DFT results

Bi6AsO12 (space group R-3) by DFT-r2SCAN → lowest plasmon energy 0.82 eV, width of the transparent window on the high-energy side of the plasmon 0.00 eV
ThPb3 (space group Pm-3m) by DFT-r2SCAN → lowest plasmon energy 13.05 eV
Pd4Pu3 (space group R-3) by DFT-r2SCAN → lowest plasmon energy 11.04 eV, Q_LSP (−ε′/ε″) at 633 nm 0.08
Al3Ga2NiHf3 (space group P-62m) by DFT-r2SCAN → lowest plasmon energy 16.23 eV, width of the hyperbolic frequency range 0.00 eV
L12 Cu3Al (space group Pm-3m) by DFT-r2SCAN → lowest plasmon energy 2.20 eV, width of the transparent window on the high-energy side of the plasmon 0.00 eV
L11 CuPt (space group R-3m) by DFT-r2SCAN → lowest plasmon energy 23.90 eV
K2Ag (space group P6/mmm) by DFT-r2SCAN → lowest plasmon energy 1.02 eV, threshold photon energy ħω_ib for interband absorption 1.15 eV, width of the transparent window on the high-energy side of the plasmon 0.13 eV
NiTiP (space group Pnma) by DFT-r2SCAN → lowest plasmon energy 20.90 eV, width of the hyperbolic frequency range 0.00 eV